Q: What does DFT (r2SCAN) give for MnFeCo$_{4}$AlSi [P4/mmm, #123]?
A: The formation energy is -0.4 eV per atom.

Task: estimate the DFT (r2SCAN) result for CsAgGeF$_{6}$ [P312, #149].
Answer: formation energy -2.5 eV per atom

Task: estimate the r²SCAN+U result for Li4Ti3O8 [F222].
Answer: formation energy -2.9 eV per atom

Q: What does DFT (r2SCAN) give for Tl2RaTe4 [P4/nbm]?
A: The formation energy is -0.7 eV per atom.

Task: estimate the r²SCAN+U result for Ba$_{4}$Fe$_{6}$O$_{13}$ [I$\bar{4}$3m, #217].
Answer: formation energy -2.2 eV per atom

Q: What does DFT-PBE give for Ta$_{3}$Ir$_{2}$B$_{6}$ [Amm2, #38] (no spin)?
A: The formation energy is -0.6 eV per atom.

Task: estimate the DFT (r2SCAN) result for SiOBr$_{2}$ [P$\bar{4}$, #81].
Answer: formation energy -1.7 eV per atom

Task: estimate the DFT-PBE result for Hg$_{3}$Te$_{2}$Cl$_{2}$ [I2$_{1}$3, #199].
Answer: formation energy -0.4 eV per atom

Q: What does r²SCAN+U+rVV10 give for Tl3CoCl5 [P2221]?
A: The formation energy is -1.1 eV per atom.

Task: estimate the DFT (r2SCAN) result for M-type lutetium tantalate [C2/c, #15].
Answer: formation energy -3.5 eV per atom

Q: What does r²SCAN+rVV10 give for RbNbCl3 [P-6m2]?
A: The formation energy is -1.7 eV per atom.

Task: estimate the r²SCAN+rVV10 result for Hf$_{3}$Ni$_{3}$Sb$_{4}$ [R3m, #160].
Answer: formation energy -0.5 eV per atom

Q: What does DFT (r2SCAN) give for HeCuF3 [R-3c]?
A: The formation energy is -1.3 eV per atom.

Q: What does r²SCAN+rVV10 give for CaAlGeH [R$\bar{3}$m, #166]?
A: The formation energy is -0.5 eV per atom.

Task: estimate the r²SCAN+rVV10 result for Cu$_{3}$InI$_{6}$ [P$\bar{3}$1m, #162].
Answer: formation energy -0.4 eV per atom

Q: What does r²SCAN+rVV10 give for cesium auride (CsAu) [P6$_{3}$/mmc, #194]?
A: The formation energy is -0.3 eV per atom.

Q: What does DFT (r2SCAN) give for magnesium nitride chloride (Mg$_{2}$NCl) [R$\bar{3}$m, #166]?
A: The formation energy is -1.4 eV per atom.

Task: estimate the r²SCAN+rVV10 result for BaZn$_{5}$P$_{4}$ [R3m, #160].
Answer: formation energy -0.5 eV per atom

Task: estimate the DFT-PBE result for Cs2I6Th [Fm-3m].
Answer: formation energy -1.5 eV per atom

Task: estimate the r²SCAN+rVV10 result for Cs$_{2}$Cd$_{3}$Te$_{4}$ [Ibam, #72].
Answer: formation energy -0.9 eV per atom

Q: What does DFT (r2SCAN) give for TlLuS$_{2}$ [P$\bar{3}$m1, #164]?
A: The formation energy is -1.6 eV per atom.

Q: What does r²SCAN+rVV10 give for Rb$_{2}$Ac$_{3}$AsS$_{4}$ [P6$_{3}$/mmc, #194]?
A: The formation energy is -2.1 eV per atom.

Task: estimate the DFT (r2SCAN) result for Zr$_{3}$Be$_{2}$C$_{3}$ [R3m, #160].
Answer: formation energy -0.7 eV per atom

Q: What does r²SCAN+U give for SrCoO$_{2}$F [Pmmm, #47]?
A: The formation energy is -2.4 eV per atom.

Q: What does DFT (r2SCAN) give for CaPd$_{5}$Ge$_{3}$ [Cmcm, #63]?
A: The formation energy is -0.6 eV per atom.

Q: What does DFT (r2SCAN) give for La$_{2}$ZnPtO$_{6}$ [P2$_{1}$/c, #14]?
A: The formation energy is -2.5 eV per atom.

Q: What does hybrid DFT (HSE06) give for CsCoO$_{2}$ [Fdd2, #43]?
A: The formation energy is -1.4 eV per atom.

Q: What does PBE+U give for Ag5Zn2Fe3O10 [C2/m]?
A: The formation energy is -1.1 eV per atom.

Task: estimate the DFT (r2SCAN) result for Mg$_{2}$BeN$_{2}$ [P2$_{1}$/c, #14].
Answer: formation energy -0.9 eV per atom

Task: estimate the DFT-PBE result for TiTaNi [Fddd, #70].
Answer: formation energy -0.3 eV per atom

Task: estimate the r²SCAN+D4 result for PH2F3 [Cmc21].
Answer: formation energy -1.7 eV per atom

In the lab, Ag2CO3 (P21/m) shows a formation enthalpy of -0.8739 eV/atom (298 K).
Task: estimate the optB86b-vdW result for silver carbonate (Ag$_{2}$CO$_{3}$) [C2/c, #15].
Answer: formation energy -0.8 eV per atom